DFT results

Al₈AsP₄Sb₃ in No. 160 (-4.5% biaxial strain in the (0001) plane) was studied in DFT-LDA (remark: doubtful: it includes the strain energy of another functional's geometry), where its energy relative to the unstrained cell equals 32.84 meV/atom.
Mg3ZnO4 in Pm-3m (-1.6% biaxial strain in the (001) plane) was studied in PET-MAD-S 1.6 (machine-learned potential), where its energy relative to the unstrained cell equals 5.056 meV/atom and its mean in-plane stress, positive in tension equals -5.631 GPa.
Within PET-MAD-S 1.6 (machine-learned potential), AsGaPTl in No. 25 (-1% uniaxial strain along [001]) is found to have an energy relative to the unstrained cell of 0.465 meV/atom and a uniaxial stress, positive in tension of -0.584 GPa.
Within PET-OMat-S+D3(BJ) (machine-learned potential), In3GaSe3S in P3m1 (+1.5% biaxial strain in the (0001) plane) is found to have an energy relative to the unstrained cell of 3.473 meV/atom and a mean in-plane stress, positive in tension of 1.258 GPa.
Within PBE+D3(BJ), HfTe₅ (hafnium pentatelluride) in No. 63 (-1% biaxial strain in the (010) plane) is found to have an energy relative to the unstrained cell of 2.507 meV/atom and a mean in-plane stress, positive in tension of -1.084 GPa.
AsGa₂P in No. 115 (+1% biaxial strain in the (100) plane, other dimensions held) was studied in r²SCAN, where its energy relative to the unstrained cell equals 2.609 meV/atom and its mean in-plane stress, positive in tension equals 1.905 GPa.
Within GGA-PBEsol, In₂ScAlN₄ (indium scandium aluminum nitride) in No. 160 (-1% biaxial strain in the (0001) plane) is found to have an energy relative to the unstrained cell of 3.465 meV/atom and a mean in-plane stress, positive in tension of -4.814 GPa.
rutile magnesium fluoride in No. 136 (-1.2% biaxial strain in the (001) plane) was studied in PBE+D3, where its energy relative to the unstrained cell equals 1.774 meV/atom and its mean in-plane stress, positive in tension equals -2.090 GPa.
Within MACE-MPA-0 (machine-learned potential), TiVCo₂Si₂ (titanium vanadium cobalt silicide) in No. 11 (-1% biaxial strain in the (001) plane) is found to have an energy relative to the unstrained cell of 2.191 meV/atom and a mean in-plane stress, positive in tension of -2.797 GPa.
beta-BiI in C2/m (+1.5% biaxial strain in the (001) plane) was studied in PBE+D3(BJ), where its energy relative to the unstrained cell equals 2.142 meV/atom and its mean in-plane stress, positive in tension equals 0.598 GPa.
Within PET-OMAD-S (machine-learned potential), intermetallic TiAl₂ in No. 65 (+2% uniaxial strain along [010], other dimensions held) is found to have an energy relative to the unstrained cell of 3.324 meV/atom and a uniaxial stress, positive in tension of 3.603 GPa.
Within GGA-PBEsol, KScO₂ (potassium scandium oxide) in No. 166 (+3% uniaxial strain along [1-100]) is found to have an energy relative to the unstrained cell of 7.216 meV/atom and a uniaxial stress, positive in tension of 5.830 GPa.
Sr2TiSnO6 in I4/m (-2.4% biaxial strain in the (001) plane) was studied in rigid-ion Morse (force field) (remark: doubtful), where its energy relative to the unstrained cell equals 12.31 meV/atom and its mean in-plane stress, positive in tension equals -6.541 GPa.
cubic BaTiO3 in Pm-3m (+2% uniaxial strain along [111]) was studied in PET-MAD-S 1.6 (machine-learned potential), where its energy relative to the unstrained cell equals 4.625 meV/atom and its uniaxial stress, positive in tension equals 5.782 GPa.
Within GGA-PBE, CdZnO₂ (cadmium zinc oxide) in No. 115 (+1% biaxial strain in the (100) plane, other dimensions held) is found to have an energy relative to the unstrained cell of 1.964 meV/atom and a mean in-plane stress, positive in tension of 2.360 GPa.
CsLaNb2O7 in P4/mmm (+2% uniaxial strain along [100], other dimensions held) was studied in PET-MAD-S 1.6 (machine-learned potential), where its energy relative to the unstrained cell equals 4.157 meV/atom and its uniaxial stress, positive in tension equals 4.221 GPa.